Within optB88-vdW//rev-vdW-DF2, CH<sub>3</sub>C(O)<sub>2</sub>CHC(O)O(a) → CH<sub>3</sub>C(O)<sub>2</sub>CC(O)O(a) + H(a) on the Rh(100) facet (remark: the same calculation in rev-vdW-DF2 missed its lab check) is found to have an activation barrier from the adsorbed reactant of 0.99 eV.
Within RPBE//rev-vdW-DF2, the dissociation step *Ir(C<sub>2</sub>H<sub>5</sub>)(CO)<sub>3</sub> → *Ir(CO)<sub>3</sub> + *C<sub>2</sub>H<sub>5</sub> on the (111) facet of Ir (remark: a ligand is bound by another atom than usual) is found to have an activation barrier from the adsorbed reactant of 1.35 eV.
Within optB88-vdW//rev-vdW-DF2, the reaction Al(N(CH3)2)3Cl* → Al(N(CH3)2)3* + Cl* on Al/Cu-terminated η2-CuAl(001) (axes b < c < a) (remark: the same calculation in rev-vdW-DF2 missed its lab check) is found to have an activation barrier from the adsorbed reactant of 1.12 eV.
Within optB88-vdW//rev-vdW-DF2, the reaction Al(CH3CH(CH2)CH3)(acac)* → Al(CH3CH(CH2)CH3)* + acac* on Al-terminated NiAl(100) (acac: acetylacetonate) (remark: the same calculation in rev-vdW-DF2 missed its lab check) is found to have an activation barrier from the adsorbed reactant of 0.99 eV.
CH<sub>3</sub>CH<sub>2</sub>C* → CH<sub>3</sub>CHC* + H* on the Si-terminated Mo<sub>5</sub>Si<sub>3</sub>(110) surface was studied in optB88-vdW//rev-vdW-DF2 (remark: the same calculation in rev-vdW-DF2 missed its lab check), where its activation barrier from the adsorbed reactant equals 0.54 eV.
Within RPBE//rev-vdW-DF2, the reaction (CH3)2NNH2* → N(CH3)2* + NH2* on Mo(110) precovered with 5.3 I per nm² (1.12 nm² cell) (remark: the barrier may be too high, as the path starts above the reactants' lowest state; the layer rearranges into a higher form than its reference, and a lower one may exist; the reactant is unbound in this method, so this means little) is found to have an activation barrier from the adsorbed reactant of 1.23 eV.
the reaction Ru(PhEt)(chd)* → Ru(cyclo[C(CH2CH2)CHCHCHCHCH])(chd)* + H* on Ru(10-15) precovered with 11.8 H per nm² (1.69 nm² cell, PhEt: ethylbenzene, chd: 1,3-cyclohexadiene) was studied in rev-vdW-DF2 (remark: this method missed its lab check on clean surfaces' barriers; an adsorbate's ring lies on the surface, and has nearly left its metal), where its activation barrier from the adsorbed reactant equals 0.85 eV.
the Si<sub>2</sub>H<sub>6</sub>* → 2 SiH<sub>3</sub>* reaction on the silicon-terminated (111) surface of the C54 polymorph of TiSi<sub>2</sub> carrying 10.3 CH<sub>3</sub> nm⁻² (supercell area of 1.36 nm²) was studied in rev-vdW-DF2 (remark: this method missed its lab check on clean surfaces' barriers; the surface itself rearranges; the layer rearranges into a lower form than its reference; an adsorbed state may be short-lived; the layer has a lower arrangement that the search missed; the barrier may be too high, as the path starts above the reactants' lowest state; the program warned about an electronic state; counts from the reactant's rearranged layer; the top may be too high, as its layer is in a higher form than the reactant's; may include a further rebuilding of the surface; the barrier may be too low, as DFT didn't follow the whole path), where its activation barrier from the adsorbed reactant equals 3.50 eV.
the reaction Hf(N(CH3)2)2(NH3)(Cp)* → Hf(N(CH3)2)2(NH2)(Cp)* + H* on Hf/N-terminated HfN(100) was studied in r2SCAN+rVV10//rev-vdW-DF2 (remark: the same calculation in rev-vdW-DF2 missed its lab check; the barrier may be too low, as DFT didn't follow the whole path), where its activation barrier from the adsorbed reactant equals 0.97 eV.
the CH<sub>3</sub>N(CH)CH* fragmentation step giving CH<sub>3</sub>NCH* + CH* on a RuAl(110) slab with an Al/Ru mixed termination was studied in optB88-vdW//rev-vdW-DF2 (remark: the same calculation in rev-vdW-DF2 missed its lab check), where its activation barrier from the adsorbed reactant equals 0.53 eV.
the surface step CH<sub>3</sub>CH* → CH<sub>3</sub>* + CH* on molybdenum/silicon-terminated tetragonal MoSi<sub>2</sub>(110) was studied in RPBE//rev-vdW-DF2, where its activation barrier from the adsorbed reactant equals 0.95 eV.
Within optB88-vdW//rev-vdW-DF2, the reaction SiH2Cl2* → SiH2Cl* + Cl* on Si-terminated CoSi2(111) precovered with 1.3 iPr-amd per nm² (1.49 nm² cell, iPr-amd: N,N'-diisopropylacetamidinate) (remark: the same calculation in rev-vdW-DF2 missed its lab check on clean surfaces' barriers) is found to have an activation barrier from the adsorbed reactant of 0.98 eV, a reverse activation barrier from the separately adsorbed products of 1.75 eV and an energy of the transition state relative to the gas-phase reactant of 0.47 eV.
Within r2SCAN+rVV10//rev-vdW-DF2, the elementary step cyclo[C(CH<sub>3</sub>)(NCH<sub>3</sub>)N(CH<sub>3</sub>)SiH]* → cyclo[C(CH<sub>3</sub>)(NCH<sub>3</sub>)N(CH<sub>3</sub>)Si]* + H* on NiSi(010) with mixed Ni/Si termination (lattice setting b < a < c) (remark: the same calculation in rev-vdW-DF2 missed its lab check; only an estimate, as no saddle converged) is found to have an activation barrier from the adsorbed reactant of 0.12 eV.
Within RPBE//rev-vdW-DF2, the reaction Ta(NH3)Cp(CO)3* → Ta(NH3)Cp(CO)2* + CO* on N-terminated ε-TaN(10-11) (remark: the barrier may be too low, as DFT didn't follow the whole path) is found to have an activation barrier from the adsorbed reactant of 0.43 eV.
Within r2SCAN+rVV10//rev-vdW-DF2, the surface reaction AlI<sub>3</sub>(ads) → AlI<sub>2</sub>(ads) + I(ads) on Al/Ir-terminated IrAl(110) with 15.6 Ir adatoms per nm² (supercell area of 1.02 nm²) (remark: the same calculation in rev-vdW-DF2 missed its lab check on clean surfaces' barriers; a bond is so stretched that an adsorbate may be little more than its pieces; an adsorbed state may be short-lived; it may split as it lands) is found to have an activation barrier from the adsorbed reactant of 0.34 eV.
the reaction CH3CHOH* → CH3COH* + H* on Pt(111) was studied in optB88-vdW//rev-vdW-DF2 (remark: the same calculation in rev-vdW-DF2 missed its lab check), where its activation barrier from the adsorbed reactant equals 0.54 eV.